Simulation summary

r2SCAN0 predicts that CsLiSO4 (P63) has a calculated minimum direct band gap of 8.47 eV, a density of 3.48 g/cc and an energy relative to the most stable decomposition products of 9 meV per atom.

r2SCANh predicts that ZnBeSe2 (P-4m2) has an E_f of -0.91 eV/atom.

r2SCAN+U gives FeTcF6 (P-1) a density of 4.23 g/cc and an energy relative to the most stable decomposition products of -75 meV per atom.

r²SCAN predicts that HgPdF4 (P4/mbm) has a calculated E_g of 0.44 eV.

r2SCAN+U predicts that Pb8BeMn8O11(BO3)7 (P1) (remark: the magnetic order is undecided) has a total magnetic moment per atom of 0.55 μ_B/atom.

r²SCAN gives rock-salt EuS a total magnetic moment per atom of 3.50 μ_B/atom. Measurements on it find a saturation moment per atom of 3.44 μB (NaCl type, 0 K).

optB86b-vdW predicts that ordered In0.5Al0.5I2 (I41/a) has a density of 4.45 g/cc and an energy relative to the most stable decomposition products of 34 meV per atom.

r²SCAN predicts that CaUF6 (Pmma) has a volume per atom of 12.4 Å³ per atom.

r²SCAN gives half-Heusler HfRhAs (F-43m) a density of 10.72 g/cc, an energy relative to the most stable decomposition products of -92 meV per atom and an E_coh of 5.96 eV/atom.

r2SCAN+U gives Sr2TiReO6 (I4/m) a density of 6.85 g/cc and a DOS at E_F of 0.05 per eV per atom.

PBE gives Cu3VWO7 (R3m) a total magnetic moment per atom of 0.00 μ_B/atom.

HSE06 predicts that Tl2PdI4Br2 (P21/c) has a calculated minimum direct band gap of 0.85 eV.